Simulation summary

| formula | symmetry | case | method | ΔE$_{sub}$ [eV] |
|---|---|---|---|---|
| LiNbO3-type magnesium titanate | - | $\mathrm{Fe_{Mg}}$ center, on 1 of 8 sublattice sites | DFT-r2SCAN | 3.55 |
| monoclinic Ta$_2$CoSi$_2$ | C2/m | $\mathrm{Pt_{Co}}$ center, on 1 of 6 sublattice sites | PET-OMat-S (machine-learned potential) | 0.40 |